K2PdSe2 (space group Immm); r²SCAN+rVV10; K root mean square displacement (1D RMSD) at 0 K: 0.064 Å; Pd root mean square displacement (1D RMSD) at 0 K: 0.039 Å; Se root mean square displacement (1D RMSD) at 0 K: 0.045 Å
X2-Sc2SiO5; r2SCAN; Sc root mean square displacement (1D RMSD) at 0 K: 0.042 Å; Si root mean square displacement (1D RMSD) at 0 K: 0.040 Å; O root mean square displacement (1D RMSD) at 0 K: 0.056 Å
Al4As2O9 (space group Pbam); r2SCAN; Al root mean square displacement (1D RMSD) at 0 K: 0.042 Å; As root mean square displacement (1D RMSD) at 0 K: 0.035 Å; O root mean square displacement (1D RMSD) at 0 K: 0.053 Å
ordered CuIn0.5Ga0.5Se2 (space group I-42m); r2SCAN; Cu root mean square displacement (1D RMSD) at 0 K: 0.054 Å; In root mean square displacement (1D RMSD) at 0 K: 0.041 Å; Ga root mean square displacement (1D RMSD) at 0 K: 0.044 Å; Se root mean square displacement (1D RMSD) at 0 K: 0.042 Å
Mn2(PO4)Cl (space group Pna21); r²SCAN+U; Mn root mean square displacement (1D RMSD) at 0 K: 0.047 Å; P root mean square displacement (1D RMSD) at 0 K: 0.042 Å; O root mean square displacement (1D RMSD) at 0 K: 0.061 Å; Cl root mean square displacement (1D RMSD) at 0 K: 0.061 Å
Ba3AlF9 (space group Pnma); r2SCAN; Ba root mean square displacement (1D RMSD) at 0 K: 0.039 Å; Al root mean square displacement (1D RMSD) at 0 K: 0.046 Å; F root mean square displacement (1D RMSD) at 0 K: 0.069 Å
CrSbSe3 (space group Pnma); r²SCAN+rVV10; Cr root mean square displacement (1D RMSD) at 0 K: 0.043 Å; Sb root mean square displacement (1D RMSD) at 0 K: 0.044 Å; Se root mean square displacement (1D RMSD) at 0 K: 0.042 Å
Ag2CuMnO4 (space group P2/m); r²SCAN+U; Ag root mean square displacement (1D RMSD) at 0 K: 0.041 Å; Cu root mean square displacement (1D RMSD) at 0 K: 0.040 Å; Mn root mean square displacement (1D RMSD) at 0 K: 0.036 Å; O root mean square displacement (1D RMSD) at 0 K: 0.054 Å
ordered Sc4.5In1.5N (space group P-3m1); r2SCAN; Sc root mean square displacement (1D RMSD) at 0 K: 0.046 Å; In root mean square displacement (1D RMSD) at 0 K: 0.037 Å; N root mean square displacement (1D RMSD) at 0 K: 0.056 Å
CNGS (Ca3Ga3NbSi2O14); r2SCAN; Ca root mean square displacement (1D RMSD) at 0 K: 0.056 Å; Ga root mean square displacement (1D RMSD) at 0 K: 0.039 Å; Nb root mean square displacement (1D RMSD) at 0 K: 0.034 Å; Si root mean square displacement (1D RMSD) at 0 K: 0.043 Å; O root mean square displacement (1D RMSD) at 0 K: 0.060 Å
MgNi4O8 (space group R-3m); r²SCAN+U; Mg root mean square displacement (1D RMSD) at 0 K: 0.049 Å; Ni root mean square displacement (1D RMSD) at 0 K: 0.034 Å; O root mean square displacement (1D RMSD) at 0 K: 0.049 Å
BaCa(SeO4)2 (space group R-3); r2SCAN; Ba root mean square displacement (1D RMSD) at 0 K: 0.042 Å; Ca root mean square displacement (1D RMSD) at 0 K: 0.051 Å; Se root mean square displacement (1D RMSD) at 0 K: 0.039 Å; O root mean square displacement (1D RMSD) at 0 K: 0.067 Å
CrUO4 (space group Pbcn); r²SCAN+U; Cr root mean square displacement (1D RMSD) at 0 K: 0.036 Å; U root mean square displacement (1D RMSD) at 0 K: 0.025 Å; O root mean square displacement (1D RMSD) at 0 K: 0.056 Å
Sr3YFeO6 (space group R-3c); r²SCAN+U; Sr root mean square displacement (1D RMSD) at 0 K: 0.039 Å; Y root mean square displacement (1D RMSD) at 0 K: 0.034 Å; Fe root mean square displacement (1D RMSD) at 0 K: 0.039 Å; O root mean square displacement (1D RMSD) at 0 K: 0.059 Å
cubic CoSe2 (space group Pa-3); r2SCAN; Co root mean square displacement (1D RMSD) at 0 K: 0.040 Å; Se root mean square displacement (1D RMSD) at 0 K: 0.038 Å
rh-In2O3; r2SCAN; In root mean square displacement (1D RMSD) at 0 K: 0.032 Å; O root mean square displacement (1D RMSD) at 0 K: 0.054 Å
Cr2N (space group P-31m); r2SCAN; Cr root mean square displacement (1D RMSD) at 0 K: 0.039 Å; N root mean square displacement (1D RMSD) at 0 K: 0.051 Å
Sr6SnO8 (space group Fm-3m); r2SCAN; Sr root mean square displacement (1D RMSD) at 0 K: 0.040 Å; Sn root mean square displacement (1D RMSD) at 0 K: 0.031 Å; O root mean square displacement (1D RMSD) at 0 K: 0.058 Å
CoGeF6 (space group R-3); r²SCAN+U; Co root mean square displacement (1D RMSD) at 0 K: 0.042 Å; Ge root mean square displacement (1D RMSD) at 0 K: 0.036 Å; F root mean square displacement (1D RMSD) at 0 K: 0.062 Å
La2RhIn8 (space group P4/mmm); r2SCAN; La root mean square displacement (1D RMSD) at 0 K: 0.034 Å; Rh root mean square displacement (1D RMSD) at 0 K: 0.038 Å; In root mean square displacement (1D RMSD) at 0 K: 0.043 Å
Cu3V2O8 (space group P21/c); r2SCAN; Cu root mean square displacement (1D RMSD) at 0 K: 0.043 Å; V root mean square displacement (1D RMSD) at 0 K: 0.038 Å; O root mean square displacement (1D RMSD) at 0 K: 0.059 Å
TlAgS (space group Pnma); r2SCAN; Tl root mean square displacement (1D RMSD) at 0 K: 0.048 Å; Ag root mean square displacement (1D RMSD) at 0 K: 0.055 Å; S root mean square displacement (1D RMSD) at 0 K: 0.063 Å
1T-TaSe2 (space group P-3m1); r²SCAN+rVV10; Ta root mean square displacement (1D RMSD) at 0 K: 0.032 Å; Se root mean square displacement (1D RMSD) at 0 K: 0.038 Å
CdSeO3 (space group Pnma); r2SCAN; Cd root mean square displacement (1D RMSD) at 0 K: 0.040 Å; Se root mean square displacement (1D RMSD) at 0 K: 0.038 Å; O root mean square displacement (1D RMSD) at 0 K: 0.061 Å
CrB-type YSi (space group Cmcm); r2SCAN; Y root mean square displacement (1D RMSD) at 0 K: 0.037 Å; Si root mean square displacement (1D RMSD) at 0 K: 0.050 Å
Rb2PdF4 (space group P4/mmm); r2SCAN; Rb root mean square displacement (1D RMSD) at 0 K: 0.054 Å; Pd root mean square displacement (1D RMSD) at 0 K: 0.043 Å; F root mean square displacement (1D RMSD) at 0 K: 0.071 Å
UFe2Ge2 (space group I4/mmm); r2SCAN; U root mean square displacement (1D RMSD) at 0 K: 0.033 Å; Fe root mean square displacement (1D RMSD) at 0 K: 0.049 Å; Ge root mean square displacement (1D RMSD) at 0 K: 0.043 Å
ZrNi4P2 (space group P42/mnm); r2SCAN; Zr root mean square displacement (1D RMSD) at 0 K: 0.036 Å; Ni root mean square displacement (1D RMSD) at 0 K: 0.040 Å; P root mean square displacement (1D RMSD) at 0 K: 0.044 Å
Ba3Sc2Bi4 (space group C2/m); r²SCAN+rVV10; Ba root mean square displacement (1D RMSD) at 0 K: 0.044 Å; Sc root mean square displacement (1D RMSD) at 0 K: 0.051 Å; Bi root mean square displacement (1D RMSD) at 0 K: 0.038 Å
ordered Ge0.3125Si0.6875 (space group Cm); r2SCAN; Ge root mean square displacement (1D RMSD) at 0 K: 0.040 Å; Si root mean square displacement (1D RMSD) at 0 K: 0.048 Å
KBa4Bi3O (space group I4/mcm); r²SCAN+rVV10; K root mean square displacement (1D RMSD) at 0 K: 0.070 Å; Ba root mean square displacement (1D RMSD) at 0 K: 0.042 Å; Bi root mean square displacement (1D RMSD) at 0 K: 0.038 Å; O root mean square displacement (1D RMSD) at 0 K: 0.067 Å
Ga2Al2GeO8 (space group C2/m); r2SCAN; Ga root mean square displacement (1D RMSD) at 0 K: 0.035 Å; Al root mean square displacement (1D RMSD) at 0 K: 0.042 Å; Ge root mean square displacement (1D RMSD) at 0 K: 0.033 Å; O root mean square displacement (1D RMSD) at 0 K: 0.050 Å